Compound; Space group; Case; Functional; Remark; Defect formation enthalpy ΔHf [eV]
SrTcO3; Imma; neutral H interstitial, 30-atom cell, from the pure elements; r²SCAN+D3(BJ); -; 1.19
orthorhombic MgZn2Te3; Cmc21, orthorhombic; neutral antisite magnesium on the zinc sublattice (MgZn) (site 1 of 2), 24-atom cell, from the pure elements; r²SCAN+D3(BJ)-ATM; -; -0.94
trigonal ordered Sn0.0625Ge0.75Si0.1875; P3m1, trigonal; neutral antisite tin on the germanium sublattice (SnGe) (site 3 of 12), 64-atom cell, from the pure elements; DFT (LDA); doubtful: it includes the strain energy of another functional's geometry; 0.06
orthorhombic Ga2B3P5; Imm2, orthorhombic; neutral missing phosphorus atom (VP) (next to 3 B), 30-atom cell, from the pure elements; MACE-MPA-0+D3(BJ) (machine-learned potential); -; 1.85
Mg4PdAg2Sn; R-3m; neutral Mg vacancy (14-fold site), 32-atom cell, from the pure elements; SG4; doubtful: it includes the strain energy of another functional's geometry; 1.24
cubic Sc2RuNi; Fm-3m, cubic; neutral missing nickel atom (VNi), 32-atom cell, from the pure elements; DFT (PBEsol); -; 1.50
rhombohedral Ba8RhAu4; R-3m, rhombohedral; neutral missing barium atom (VBa) (3-fold site), 26-atom cell, from the pure elements; PET-OMAD-S (machine-learned potential); -; 1.32
BaYCu2Ge2; P-3m1; neutral Y vacancy, 24-atom cell, from the pure elements; mBEEF; doubtful: it includes the strain energy of another functional's geometry; 3.89
monoclinic Cd3HgZn2Se6; Cm, monoclinic; neutral missing selenium atom (VSe) (next to 1 Cd, 1 Hg and 2 Zn), 36-atom cell, from the pure elements; rMS-RPBEl; doubtful: it includes the strain energy of another functional's geometry; 1.50
rhombohedral Ag3TaSSe3; R3m, rhombohedral; neutral missing sulfur atom (VS), 32-atom cell, from the pure elements; DFT (LDA); doubtful: it includes the strain energy of another functional's geometry; 3.48
Al8NP7; P-4m2; neutral N vacancy, 64-atom cell, from the pure elements; SevenNet-0 (machine-learned potential); -; 3.63
cubic Sr3GaO; Pm-3m, cubic; neutral antisite strontium on the gallium sublattice (SrGa), 40-atom cell, from the pure elements; hybrid DFT (HSE06); doubtful: it includes the strain energy of another functional's geometry; 2.71
triclinic In2Ga2P3Sb; P1, triclinic; neutral missing phosphorus atom (VP) (next to 2 Ga and 2 In), 32-atom cell, from the pure elements; DFT (r2SCAN); -; 2.18
monoclinic HfMoPt4Si6; Pm, monoclinic; neutral oxygen interstitial defect (O_i), 24-atom cell, from the pure elements; OFR2; doubtful: it includes the strain energy of another functional's geometry; -1.66
rhombohedral MgZn6O7; R3m, rhombohedral; neutral missing oxygen atom (VO) (site 5 of 7), 42-atom cell, from the pure elements; DFT (PBEsol); -; 3.78
triclinic Hf3Zr2C3N2; P1, triclinic; neutral antisite hafnium on the zirconium sublattice (HfZr) (site 1 of 2), 30-atom cell, from the pure elements; DFT (PBEsol); -; -0.06
monoclinic KLaGeSe4; P21, monoclinic; neutral missing selenium atom (VSe) (site 1 of 4), 28-atom cell, from the pure elements; hybrid DFT (HSE06); doubtful: it includes the strain energy of another functional's geometry; 1.73
tetragonal MgTa2Pd9; P4/mmm, tetragonal; neutral nitrogen interstitial defect (N_i), 24-atom cell, from the pure elements; r²SCAN+D3(BJ); -; 1.00
rhombohedral Al3B2N5; R3m, rhombohedral; neutral missing aluminum atom (VAl) (site 2 of 3), 40-atom cell, from the pure elements; r²SCAN+rVV10; -; 8.19
rhombohedral SrY2Al9; R-3m, rhombohedral; neutral yttrium interstitial (Y_i), 48-atom cell, from the pure elements; r²SCAN+SOC; -; 3.02
tetragonal LiYS2; I41/amd, tetragonal; neutral oxygen interstitial defect (O_i), 32-atom cell, from the pure elements; hybrid DFT (HSE06); doubtful: it includes the strain energy of another functional's geometry; -0.85
monoclinic Mg3Cd2Zn3O8; Cm, monoclinic; neutral missing zinc atom (VZn) (site 3 of 3), 32-atom cell, from the pure elements; SCAN+rVV10; doubtful: it includes the strain energy of another functional's geometry; 6.23
tetragonal SrMg2InGe; I4mm, tetragonal; neutral antisite magnesium on the indium sublattice (MgIn), 25-atom cell, from the pure elements; hybrid DFT (HSE06); doubtful: it includes the strain energy of another functional's geometry; 0.65
monoclinic K2PbHfSe4; P2/m, monoclinic; neutral missing potassium atom (VK) (site 1 of 2), 32-atom cell, from the pure elements; DFT (r2SCAN); -; 2.45
Y6Rh5Pd; Cmmm; neutral Y vacancy (next to 2 Pd and 6 Rh), 36-atom cell, from the pure elements; DFT (r2SCAN); -; 3.09
trigonal In2Al2P3As; P3m1, trigonal; neutral missing aluminum atom (VAl) (next to 1 As and 3 P), 32-atom cell, from the pure elements; hybrid DFT (HSE06); doubtful: it includes the strain energy of another functional's geometry; 5.29
monoclinic Ga2Al6As5Sb3; Cm, monoclinic; neutral antisite antimony on the arsenic sublattice (SbAs) (site 4 of 5), 48-atom cell, from the pure elements; optB88-vdW; doubtful: it includes the strain energy of another functional's geometry; 0.82
monoclinic ordered Ga0.125Al0.875Sb; Cm, monoclinic; neutral antisite gallium on the antimony sublattice (GaSb) (site 3 of 8), 32-atom cell, from the pure elements; DFT (r2SCAN); doubtful; 2.06
Hf3Zr3PdSb2; P31m; neutral Pd-on-Zr antisite, 27-atom cell, from the pure elements; DFT (r2SCAN); -; 1.50
orthorhombic VRh2Pt; Ama2, orthorhombic; neutral missing rhodium atom (Va_Rh) (next to 2 Pt, 6 Rh and 4 V), 32-atom cell, from the pure elements; r²SCAN+SOC; doubtful: it includes the strain energy of another functional's geometry; 2.14
orthorhombic Ag2HgGeS2Te2; Fmm2, orthorhombic; neutral missing mercury atom (VHg), 32-atom cell, from the pure elements; hybrid DFT (HSE06); doubtful: it includes the strain energy of another functional's geometry; 1.45
Au7Bi; Fm-3m; neutral Au vacancy (next to 10 Au and 2 Bi), 32-atom cell, Au-rich; hybrid DFT (HSE06); doubtful: it includes the strain energy of another functional's geometry; 0.19